Crystal & Space group & Case & Theory & Remark & Result \\
\hline
ScNi2P2 & P-3m1 & neutral Ni-on-P antisite, 30-atom cell & HSE12s & - & average DOS within approximately ±0.4 eV of the Fermi level 0.514 states/eV per atom \\
V2AgO6 & P-1 & (100)-oriented surface, 13.8 Å film & PBEsol+U & doubtful: it includes the strain energy of another functional's geometry & specific surface energy 0.5 J/m2 \\